DFT results

Within r2SCAN, polar Pca2₁ orthorhombic Hf0.5Zr0.5O2 (biaxially strained (+2%) (111) film, one Hf16Zr16O64 special quasi-random supercell, monodomain state, direction 1 the long axis and direction 3 the polar axis, with P measured from fluorite) (remark: not checked against measurements) is found to have a C11 of 278 GPa, a C22 of 380 GPa, a C33 of 379 GPa, a C23 of 113 GPa, a C13 of 68 GPa and a C12 of 95 GPa. cation-deficient wurtzite GaN with 6.25% of cation sites vacant to compensate Zr on 18.8% of cation sites (cell and ions relaxed to zero stress, one Ga36Zr9N48 SQS cell, single ferroelectric domain) was studied in PBEsol (remark: not checked against measurements), where its C11 equals 253 GPa, its C12 equals 117 GPa, its C13 equals 94 GPa, its C33 equals 273 GPa and its C44 equals 67 GPa. wurtzite AlN co-doped with B (8.33% of cation sites) and Lu (8.33% of cation sites) (cell and ions relaxed to zero stress, one Al40B4Lu4N48 SQS cell, single ferroelectric domain) was studied in LDA (remark: not checked against measurements), where its C11 equals 353 GPa, its C12 equals 141 GPa, its C13 equals 128 GPa, its C33 equals 332 GPa and its C44 equals 104 GPa. HfO2:(Al,Nb) in the polar Pca2₁ phase, on 6.25% and 6.25% of cation sites respectively (biaxially strained (0%) (001) film, one Hf28Al2Nb2O64 special quasi-random supercell, monodomain state, direction 1 the long axis and direction 3 the polar axis, with P measured from fluorite) was studied in LDA (remark: not checked against measurements), where its C11 equals 390 GPa, its C22 equals 406 GPa, its C33 equals 402 GPa, its C23 equals 139 GPa, its C13 equals 120 GPa and its C12 equals 152 GPa. ZrO2 (Pca2₁) doped with Sn at 12.5% of the cation sublattice (zero external stress, one Zr28Sn4O64 SQS supercell, one domain, index 1 for the long axis and 3 for the polar axis, pointing along P relative to fluorite) was studied in HSE06 (remark: not checked against measurements), where its C11 equals 215 GPa, its C22 equals 375 GPa, its C33 equals 365 GPa, its C23 equals 114 GPa, its C13 equals 38 GPa and its C12 equals 81 GPa. HfO2 (polar orthorhombic, No. 29) doped with Y on 6.25% of cation sites and F on 3.12% of anion sites (zero external stress, one Hf30Y2O62F2 SQS supercell, one domain, index 1 for the long axis and 3 for the polar axis, pointing along P relative to fluorite) was studied in r2SCAN+rVV10 (remark: not checked against measurements), where its C11 equals 393 GPa, its C22 equals 404 GPa, its C33 equals 395 GPa, its C23 equals 133 GPa, its C13 equals 116 GPa and its C12 equals 153 GPa. Within r2SCAN, Y-doped polar orthorhombic Hf0.5Zr0.5O2 (Pca2₁) with Y on 6.25% of cation sites and charge-compensating vacancies on 1.56% of O sites (biaxially strained (-3%) (111) film, one Hf15Zr15Y2O63 special quasi-random supercell, monodomain state, direction 1 the long axis and direction 3 the polar axis, with P measured from fluorite) (remark: not checked against measurements) is found to have a C11 of 407 GPa, a C22 of 409 GPa, a C33 of 404 GPa, a C23 of 143 GPa, a C13 of 148 GPa and a C12 of 181 GPa. Within r2SCAN, wurtzite AlN with Lu on 33.3% of the cation sites ((0001) film at +2% biaxial strain, one quasi-random Al32Lu16N48 cell, single domain) (remark: not checked against measurements) is found to have a C11 of 265 GPa, a C12 of 122 GPa, a C13 of 120 GPa, a C33 of 198 GPa and a C44 of 102 GPa. polar orthorhombic (Pca21) ZrO2 with Fe on 12.5% of the cation sites and compensating vacancies on 3.12% of the O sites (stress-free, one quasi-random Zr28Fe4O62 cell, single domain, axis 1 the long one and 3 along the polarization as counted from fluorite) was studied in PBEsol (remark: not checked against measurements), where its C11 equals 290 GPa, its C22 equals 330 GPa, its C33 equals 335 GPa, its C23 equals 115 GPa, its C13 equals 90 GPa and its C12 equals 116 GPa. Within r2SCAN, Sc-doped polar orthorhombic Hf0.5Zr0.5O2 (Pca2₁) with Sc on 12.5% of cation sites and charge-compensating vacancies on 3.12% of O sites (biaxially strained (-2%) (111) film, one Hf14Zr14Sc4O62 special quasi-random supercell, monodomain state, direction 1 the long axis and direction 3 the polar axis, with P measured from fluorite) (remark: not checked against measurements; the polar phase is strongly distorted) is found to have a C11 of 343 GPa, a C22 of 419 GPa, a C33 of 435 GPa, a C23 of 148 GPa, a C13 of 116 GPa and a C12 of 158 GPa. Within HSE06, ZrO2:(Ba,Nb) in the polar Pca2₁ phase, on 3.12% and 6.25% of cation sites respectively (zero external stress, one Zr29Nb2BaO64 SQS supercell, one domain, index 1 for the long axis and 3 for the polar axis, pointing along P relative to fluorite) (remark: not checked against measurements) is found to have a C11 of 292 GPa, a C22 of 370 GPa, a C33 of 359 GPa, a C23 of 121 GPa, a C13 of 79 GPa and a C12 of 112 GPa. wurtzite AlN with Mg on 25% of the cation sites and Ta on 12.5% of the cation sites ((0001) film at +1% biaxial strain, one quasi-random Al30Mg12Ta6N48 cell, single domain) was studied in r2SCAN+rVV10 (remark: not checked against measurements), where its C11 equals 297 GPa, its C12 equals 121 GPa, its C13 equals 112 GPa, its C33 equals 203 GPa and its C44 equals 100 GPa. Within LDA, wurtzite AlN co-doped with Mg (16.7% of cation sites) and Ti (16.7% of cation sites) ((0001) film, biaxial strain ε = +1%, one Al32Mg8Ti8N48 quasirandom cell, no domain walls) (remark: not checked against measurements) is found to have a C11 of 314 GPa, a C12 of 137 GPa, a C13 of 126 GPa, a C33 of 206 GPa and a C44 of 103 GPa. wurtzite AlN co-doped with Li (12.5% of cation sites) and P (12.5% of cation sites) (cell and ions relaxed to zero stress, one Al36Li6P6N48 SQS cell, single ferroelectric domain) was studied in HSE06 (remark: not checked against measurements), where its C11 equals 325 GPa, its C12 equals 112 GPa, its C13 equals 100 GPa, its C33 equals 263 GPa and its C44 equals 102 GPa. Lu-doped polar orthorhombic Hf0.5Zr0.5O2 (Pca2₁) with Lu on 12.5% of cation sites and charge-compensating vacancies on 3.12% of O sites (zero external stress, one Hf14Zr14Lu4O62 SQS supercell, one domain, index 1 for the long axis and 3 for the polar axis, pointing along P relative to fluorite) was studied in r2SCAN+rVV10 (remark: not checked against measurements), where its C11 equals 346 GPa, its C22 equals 388 GPa, its C33 equals 393 GPa, its C23 equals 134 GPa, its C13 equals 118 GPa and its C12 equals 148 GPa. Within PBEsol, Sr-doped polar orthorhombic ZrO2 (Pca2₁) with Sr on 3.12% of cation sites and charge-compensating vacancies on 1.56% of O sites (biaxially strained (-1%) (001) film, one Zr31SrO63 special quasi-random supercell, monodomain state, direction 1 the long axis and direction 3 the polar axis, with P measured from fluorite) (remark: not checked against measurements) is found to have a C11 of 380 GPa, a C22 of 355 GPa, a C33 of 362 GPa, a C23 of 127 GPa, a C13 of 123 GPa and a C12 of 162 GPa.